Simulation summary

compound  system  theory  remark  result
surface dissociation step H<sub>2</sub>(ad) → 2 H(ad) on molybdenum(321) with a pre-existing silicon coverage of 16.2 atoms per nm²  A = 1.11 nm²  harmonic transition-state theory on RPBE//rev-vdW-DF2  -  log10 of the forward rate constant in s⁻¹ (200 °C) 2.3; log10 of the forward rate constant in s⁻¹ (300 °C) 3.5; log10 of the forward rate constant in s⁻¹ (400 °C) 4.4; log10 of the backward rate constant in s⁻¹ (300 °C, per site at unit coverages) 5.1; log10 of the reaction probability per collision from the gas (300 °C) -9.0
α-cristobalite SiO2(101) with 4.9 single silanols per nm²  reaction O-SiH3* + N2H4 → O-SiH2(NHNH2)* + H2 (co-reactant's ligand exchange; following O-H* + SiH3(NiPr2) → O-SiH3* + HNiPr2; the grafted Si is bonded to one O of the surface), 1.63 nm² cell  HSE06-D3(BJ)//r²SCAN+rVV10  r2SCAN+rVV10 missed its lab check on barriers; a higher saddle may lie on the way  activation barrier (from the adsorbed state) 1.46 eV; transition-state energy (relative to the separated reactants) 0.51 eV; reverse barrier (from the adsorbed products) 1.41 eV
two-atom system of uncharged Pd and Xe in free space  energy: CM frame, scattering: classical, potential: repulsive part, state: lowest found  scalar-relativistic MP2  not checked against measurements; less sure, as one determinant describes the pair poorly  momentum-transfer cross section (at 300 eV) 3.55 Å²; momentum-transfer cross section (at 1000 eV) 2.03 Å²; momentum-transfer cross section (at 3000 eV) 1.10 Å²
thermal ALD of MoSi2 on Si-terminated tetragonal MoSi2(112) from MoBr4, then SiH3N(CH3)2  doses: 10 Pa for 2 s then 100 Pa for 10 s, with 5 s purges  a mean-field microkinetic model on r²SCAN+rVV10//rev-vdW-DF2 (worse than guessing on published processes)  this model missed its lab check; growth from the precursor alone may be false; some by-products' volatility is assumed; saturation is unsure, as dense layers rebuild the surface; a dose's limit may be the assumed depth at some temperatures; near this end, the outcome rests on a by-product's vapour pressure, which is very unsure  highest temperature of the ALD window (scanned from 50 to 400 °C) 400 °C
clean (100) surface of TiN  tetrakis(dimethylamido)hafnium adsorbed on a full inhibitor layer of butanethiol (bound by BuSH → C4H9S* + ½ H2; 5.6 per nm²), less one molecule per cell,, supercell area of 1.78 nm²  optB88-vdW//r²SCAN+rVV10  not checked against measurements; its electronic state is in doubt; the reference layer relaxed to a lower form  molecular adsorption energy (negative if bound) -0.84 eV
gaseous CoCp(OH2)  name: aqua(cyclopentadienyl)cobalt  binary-encounter-Bethe (BEB) theory on Hartree-Fock orbitals with an ωB97M-V threshold  not checked against measurements; Hartree-Fock's electronic state may differ from DFT's  electron-impact ionization rate coefficient (Maxwellian electrons, kT = 2 eV) 1.5e-15 m³/s; electron-impact ionization rate coefficient (Maxwellian electrons, kT = 3 eV) 7e-15 m³/s; electron-impact ionization rate coefficient (Maxwellian electrons, kT = 5 eV) 3.1e-14 m³/s; electron-impact ionization rate coefficient (Maxwellian electrons, kT = 10 eV) 1.3e-13 m³/s
3-atom Ta cluster on a single sheet of h-BN  most stable configuration found, no reaction with the surface  PBEsol  the same calculation in r2SCAN+rVV10 missed its lab check  binding energy per atom against isolated adatoms (positive if bound) 4.18 eV; energy to detach one atom as an isolated adatom 7.36 eV; energy per atom relative to the bulk metal 3.79 eV; binding energy per atom against free atoms (positive if bound) 5.14 eV
unsupported (101) nanosheet comprising 8 cationic layers of t-HfO<sub>2</sub> (P42/nmc)  each surface loses 4 O per 45 Å² cell and gains 2 F per O lost, hkl referred to a 3.6 × 3.6 × 5.2 Å cell  r²SCAN+rVV10  not checked against measurements; it may have no barrier to the lower form; only metastable  change from the bulk in the spacing between cation layers 7 and 8 (counted from the face with the higher vacuum level) 8.7 %
the gas-phase reaction PdCp(allyl) → PdCp + allyl  -  a collision-limit estimate on PBE0-D3(BJ)  not checked against measurements; a structure keeps a stray imaginary mode  log10 of an upper bound on the high-pressure rate constant in s⁻¹ (200 °C) -12.2; log10 of an upper bound on the high-pressure rate constant in s⁻¹ (300 °C) -6.5; log10 of an upper bound on the high-pressure rate constant in s⁻¹ (400 °C) -2.6
free-standing slab model of the anatase (I41/amd) TiO<sub>2</sub> (100) surface containing 3 cation layers  nothing adsorbed on either face  r²SCAN+rVV10  not checked against measurements; these methods wrongly put other TiO2 phases below rutile  energy of the crystal that it was cut from relative to the bulk rutile (P42/mnm) phase -4.3 meV per cation
interstitial fluorine in amorphous indium gallium zinc oxide (In:Ga:Zn = 2:1:1)  charge -1, as a fluoride ion, with F bonded to Ga at 2.03 Å, In at 2.31 Å, Zn at 2.32 Å  r2SCAN  a learned potential made the glass  highest harmonic wavenumber of the defect's atoms, with the host held 348 cm-1; Bader charge of that F -0.81 e
3C-silicon carbide  I<sub>C</sub>, q = +3, no scattering by free electrons or holes  r²SCAN + T-matrix and Boltzmann transport  this method missed its lab check on dopants that give free carriers; the defect's scattering is probably a little low; may not be converged in the phonon mesh  lattice thermal conductivity at 300 K (1e17 defects/cm³) 499 W/(m K); lattice thermal conductivity at 300 K (1e18 defects/cm³) 467 W/(m K); lattice thermal conductivity at 300 K (1e19 defects/cm³) 361 W/(m K); lattice thermal conductivity at 300 K (1e20 defects/cm³) 172 W/(m K)